Computed values

Nb2S [P4/nmm], (100) surface, 5.0 Å film
functional: LDA
work function φ: 3.82 eV